a free-standing (001) film of 6 cation layers cut from antipolar orthorhombic (Pbca) Hf0.5Zr0.5O2 (indexed on a 10.0 × 5.2 × 5.1 Å cell, Hf and Zr in alternate planes, at -1.5% biaxial strain, bare) was studied in r2SCAN+rVV10 (remark: not checked against measurements; it may have no barrier to the lower form; only metastable), where its surface stress along the cell's 5.16 Å edge (positive if tensile) equals -0.69 N/m, its surface stress perpendicular to the cell's 5.16 Å edge (positive if tensile) equals 2.29 N/m and its magnitude of the shear surface stress along the cell's 5.16 Å edge equals 0.01 N/m.